| crystal | case | functional | remark | lower end of the estimated range of log10 of the NiSi(010) versus SiOCH uptake-rate ratio at 150 °C | log10(r_NiSi(010)/r_SiOCH) upper bound (150 °C) |
|---|---|---|---|---|---|
| bare NiSi(010), in the setting Pnma, whose b is the shortest axis versus methylated amorphous SiO2 (a model of SiOCH), with 2.8 Si-CH3 and 1.4 OH per nm² | initial uptake of bis(ethylcyclopentadienyl)ruthenium with no inhibitor, p$_{precursor}$ = 10 Pa | transition-state theory on optB88-vdW//r2SCAN+rVV10 (no better than guessing on published processes) | r2SCAN+rVV10 missed its lab check on sticking probabilities; first steps on ideal surfaces, not a film's selectivity; one patch of a glass that a learned potential made; the limits are for a further step that takes 1 s or no time; the slab has a lower form; the slab may have a lower form; this approach missed its lab check on selectivity; uptake on NiSi(010) may be too high; uptake on SiOCH may be too high | 14.4 | 18.1 |